Ag1 Al1 Cu2 Ni12 (space group P-1, triclinic), +3% (010) biaxial strain
functional: PBEsol
DOS within ~0.4 eV of E_F: 1.357 states/eV per atom
spin polarisation near the Fermi level: -40.90 %
highest spin magnetic moment among all atomic sites: 0.481 μB
elastic strain energy: 14.22 meV atom⁻¹
half-trace of the in-plane stress tensor (compression negative): 6.349 GPa

As3 Nb12 P1 (space group Fm-3, cubic), at the lattice parameters of V₁₂As₃P
functional: SG4
remark: doubtful: the average over energy may be far from the value at the Fermi level itself, and can even change the other way
DOS within ~0.4 eV of E_F: 0.514 states/eV per atom

Ta2CoIrGe2 (space group Pmc21), -1.2% biaxial strain in the (100) plane
functional: WC
remark: doubtful: the average over energy may be far from the value at the Fermi level itself, and can even change the other way
DOS within ~0.4 eV of E_F: 0.468 states/eV per atom

Nb4TiC3 (space group P63/mmc)
functional: vdW-DF2
DOS within ~0.4 eV of E_F: 0.675 states/eV per atom